With optB88-vdW//rev-vdW-DF2, we obtain for the reaction CH3N(C)CHCH(O)N(CH3)CH3* → CH3N(C)CHCH(O)N(CH2)CH3* + H* on Co(0001) (remark: the same calculation in rev-vdW-DF2 missed its lab check) a barrier height from the adsorbed reactant to the transition state of 1.08 eV.
With RPBE//rev-vdW-DF2, we obtain for SiH2CH3* dissociation to SiHCH3* and H* on C54-phase TiSi2(131) with mixed Si/Ti termination (indexed with a < b < c) a barrier height from the adsorbed reactant to the transition state of 0.35 eV.
With DD-RSH-CAM, we obtain for Ta at an interstitial site in tetragonal ordered Ga0.5Al0.5Sb (P-4m2) (ordered alloy) (remark: a lower state may be missing; this method missed its lab check on levels) a zero-phonon transition energy for electron capture by the q = +2 defect of 0.66 eV, a relaxation energy for electron capture in charge state +2 of 0.10 eV, a mean phonon energy E_ph for capture of an electron by the +2 charge state of 21 meV, a lower-bound estimate of the Huang–Rhys parameter S for electron trapping in charge state +2 of 4.7, a classical NMP barrier (e⁻ capture, initial charge state +2) of 0.77 eV and a PL band maximum ħω_max for radiative capture of a CBM electron in charge state +2 of 0.56 eV.
Calculations on an H atom (neighbours In at 1.79 Å (which has 4 O), Zn at 2.12 Å (4 O); nearest O at 2.37 and 2.58 Å) at an O vacancy with one H 2.7 Å away (charge 0; as H on metal; the missing O was bonded to 1 In, 1 Ga and 2 Zn; the metals nearest to the vacant site are Ga at 1.7 Å, In at 2.0 Å, Zn at 2.8 Å, Zn at 3.0 Å and Zn at 3.0 Å) in amorphous In-Ga-Zn oxide (In:Ga:Zn = 3:1:2) with HSE06 on r2SCAN geometries (remark: not checked against measurements; a learned potential made the glass; it may ionize in a larger cell; this form is never the stable one in HSE06) yield a ¹H isotropic hyperfine coupling constant of 96 MHz, a principal hyperfine parameter A_ii of ¹H (smallest in magnitude) of 95.0 MHz, an intermediate-magnitude principal value of the ¹H hyperfine tensor of 95.0 MHz and a strongest principal hyperfine coupling to the hydrogen-1 nucleus of 98.0 MHz.